Computed values

We ran HSE06 on a P(Sb) center (site 2 of 3) in Al6AsSb5 in C2, no. 5 (1 in every 20 substituted) and found that its computed largest energy gap near the Fermi level is 1.614 eV and its computed HOMO-LUMO gap is 1.614 eV.

When a sheet of BiSbSeTe2 in Cm (2 layers) is calculated with rev-vdW-DF2, the cleaving energy is 0.37 J m⁻².

When Ti3Ni3Ge2Si in P-62m is calculated with LDA, the DOS within ~0.2 eV of EF is 0.707 states/eV per atom.

We ran HISS on the Ba4SSe3 (11-20) surface in R-3m, no. 166 (11.5 Å slab) and found that its computed VBM–CBM gap is 2.69 eV.